compound, symmetry, case, theory, remark, result
monoclinic Te2BiAsCl2, Cm, -, r2SCAN+D3(BJ), -, lattice constant a 26.27 angstrom; b 4.059 angstrom; unit-cell edge length c 7.063 angstrom; mass per unit volume 5.579 g/cm3; average nearest-neighbor distance 2.734 angstrom; conventional unit cell angle β 105.4 °
rhombohedral Ni3PO7, R3m, -, SevenNet-0 (machine-learned potential), not the ground state; doubtful: it relaxed to a cell whose proportions differ from the given one's by over 8%, lowest optical phonon frequency at Γ (imaginary shown as negative) -98.56 cm-1
CrAlF6, R-3, -, LDA+U, -, hole conductivity effective mass (directional harmonic mean) 3.500 m_0; largest single-site spin moment (m_max) 2.770 μB
orthorhombic W3Ti, Immm, -, revTPSS, -, "near-Fermi-level density of states (DOS, window half-width ≈ 0.2 eV) 0.739 states/eV per atom; average Fermi velocity 4.415 10⁵ m/s"
tetragonal Pd3V2, I4/mmm, -3% uniaxial deformation along [110], DFT-PBEsol, -, atomic volume 13.7 Å3/atom
monoclinic NiCoFe5, Cm, -, DFT (LDA), -, net magnetic moment μ 2.15 μB/atom
MgAg2SnSe4, I-42m, -, PET-OMat-S (machine-learned potential), without LO-TO splitting, highest phonon wavenumber at q = 0 (without LO–TO splitting) 263 cm-1
tetragonal ordered Ta0.5Nb0.5WRu2Co4, I4mm, -, DFT-r2SCAN, -, atomic volume 12.5 Å3/atom